rev-vdW-DF2 gives adsorbed CH₂N on Ni–Si-terminated NiSi(010) (lattice constants ordered b < a < c) (remark: this method missed its lab check) a formation energy relative to CH₄(g), NH₃(g) and H₂(g) of 0.89 eV.
HSE06-D3(BJ) on r2SCAN+rVV10 geometries gives a stack of MoSe2, WSe2 and WSe2 (bottom to top) in AbA BcB CbC stacking (sites lettered from the bottom, anions in capitals, strained to a common lattice) (remark: not checked against measurements) an out-of-plane potential difference (top minus bottom, in vacuum) of -17.4 mV and a 2D sheet polarization normal to the plane (positive toward the top) of -0.154 pC/m.
r2SCAN+rVV10 gives Ge-doped monoclinic Hf₀.₅Zr₀.₅O₂ (P21/c) with 6.25% of cation sites doped and uncompensated O vacancies on 1.56% of O sites (stress-free, one quasi-random Hf15Zr15Ge2O63 cell) an effective coordination number around O of 3.3 and an average first-shell bond length of O of 2.117 Å.
ωB97X-D3(BJ) gives gaseous InMe(vinyl) (name: methyl(vinyl)indium) a shortest centre–ligand In–C bond distance of 2.167 Å, a longest In(center)–C(ligand) distance of 2.184 Å and an angle between two In–C bonds of 114 °.